Computed values

SevenNet-0+D3(BJ) (machine-learned potential) gives Al4As3Sb (Cm) (+1.5% biaxial strain in the (010) plane) a strain-induced change in total energy of 3.919 meV/atom and a mean in-plane stress (negative in compression) of 1.726 GPa.
SevenNet-l3i5 (machine-learned potential) gives SbAs (R3m) (+4.5% [11-20]/[0001] shear strain) a strain-induced change in total energy of 3.536 meV/atom and a shear stress component of 0.949 GPa.
PET-OMat-S+D3(BJ) (machine-learned potential) predicts that ordered GaP0.5As0.5 (P3m1) (uniaxially strained by +1.6% along [0001], zero transverse strain) has a strain-induced change in total energy of 2.770 meV/atom and a longitudinal stress in uniaxial tension (+) or compression (−) of 2.520 GPa.
AM05 gives ordered inverse spinel Mg2TiO4 (-4.5% biaxial strain parallel to (001)) a strain-induced change in total energy of 30.45 meV/atom and a mean in-plane stress (negative in compression) of -10.38 GPa.